DFT results

Compound  Symmetry  Functional  Result
orthorhombic Ga12Rb2Se13  Amm2  DFT-HSE06  calculated bandgap energy 0.8 eV
monoclinic TiLiNaS3  Cm  r2SCAN+rVV10  atomic volume 18 Å^3/atom
trigonal RbTaO4H2  P31m  DFT-r2SCAN  net spin moment 0.0 Bohr magnetons per atom
orthorhombic ScLiC2  Immm  DFT-r2SCAN  ω_max(Γ) without LO-TO splitting 1506 cm^-1; lowest optical phonon frequency 197 cm^-1; rms vibrational wavenumber 534 cm^-1
YAgCr2O8  I-4  DFT-HSE06  calculated bandgap energy 2.5 eV
tetragonal Mg2NaRbF6  I4mm  DFT-r2SCAN  net spin moment 0.0 Bohr magnetons per atom
β-SeO2  Pmc21  DFT-HSE06  calculated bandgap energy 5.2 eV
rhombohedral rubidium germanium iodide  R3c  r2SCAN+rVV10  formation energy -0.9 eV/atom